{"formula": "monoclinic ordered W0.5Mo0.5O3", "sg": "#14", "xc": "DD-r²SCANH with spin-orbit coupling", "Eg^dir − Eg (DD-r2SCANH) [eV]": 0.00}